FeCoAs in P6̄2m | r²SCAN | mean atomic volume 12 Å³/atom
zinc-blende boron nitride, C hopping between interstitial positions, neutral charge state | HSE | 3D migration energy barrier Em 1.75 eV
Ta₂PdSe₂S₄ in C2/m | r2SCAN+rVV10 | layer thickness between outermost atomic planes 3.63 Å | bulk interlayer spacing 5.98 Å | shortest interlayer contact distance d_min 3.44 Å
Mg₄NiO₅ in C2/m, (312̄) surface, Mg₄NiO₅ termination above Mg₄NiO₅, from the bulk band edges | r2SCAN+U | ionization potential 4.9 eV
zinc(II) oxide, Zn-site Na next to O-site S | HSE (remark: Na_Zn–S_O(+5) can rearrange into a lower defect; the host may rearrange around Na_Zn–S_O(+5); Na_Zn–S_O(+5) may not be converged) | trap level Et − Ev (5+/3+) 0.61 eV | trap depth Ec − Et (5+/3+) 1.92 eV
ZnO₀.₉₃₈Te₀.₀₆₂ in P6₃mc, random-alloy phase | HSE | calculated band gap Eg 0.9 eV
magnesium gallate in P4₁22, missing Ga atom, at (0.5, 0.24, 0) on the 4b Wyckoff position | r2SCAN with HSE06 band edges | zero-phonon line for electron capture in charge state -2 1.52 eV | lattice reorganization energy λ (e⁻ capture, initial q = -2) 1.02 eV | avg. phonon energy (e⁻ capture at q = -2) 63 meV | lower bound on the electron–phonon coupling strength (Huang–Rhys S) for electron capture at defect charge -2 16.2 | configuration-coordinate crossing-point barrier for electron capture by the -2 charge state 0.06 eV
zinc telluride in P6₃mc, Zn-site Li, Wyckoff position 2b at (1/3, 2/3, 0.38) | r2SCAN+rVV10 with HSE06 band edges | trap level Et − Ev (0/−) 0.08 eV | trap depth Ec − Et (0/−) 2.25 eV; vs measured: ZnTe (F-43m): defect level above the valence band = 60.5 meV (for Li, acceptor), defect level above the valence band = 0.06 eV (for Li, acceptor, Zn site, ionization energy)
MgHgCd₂Se₄ in I4̄2m, Hg-site Li | r2SCAN+rVV10 with HSE06 band edges | unpaired electron number in the q = +1 state 0.00 | unpaired electron number in the q = 0 state 1 | unpaired electron number in the q = -1 state 0.00
Ba₄Ir₃O₁₀ in Cmce, (021) surface, Ir termination above BaO | r²SCAN | electron work function 3.2 eV
YMg₀.₇₃₃Zn₀.₂₆₇ in Pm3̄m, random-alloy phase | r²SCAN | mixing enthalpy 15.8 meV/atom | alloy interaction parameter 0.162 eV per shared site | D_calc 3.92 g cm⁻³ | relative volume deviation from Vegard's law -0.3 %
Y₃VO₅(OH)₃ in P2₁/m, (001) surface, 2 O termination above 3 H, from the bulk band edges | HSE | ionization potential 4.8 eV